Calculated properties

According to r2SCAN+SOC, n-type carriers in Bi3 Ga1 O6 (space group #36) has a thermopower at 900 K for a doping level of 1e+18 cm⁻³ of -690 μV K⁻¹, a thermopower at 900 K for a doping level of 1e+19 cm⁻³ of -492 μV K⁻¹, a thermopower at 900 K for a doping level of 1e+20 cm⁻³ of -296 μV K⁻¹ and a thermopower at 900 K for a doping level of 1e+21 cm⁻³ of -116 μV K⁻¹.